MgZn7O8 (P3m1), self-trapped hole
functional: r2SCAN meta-GGA
remark: no self-trapped carrier was found
trapping energy: 0.00 eV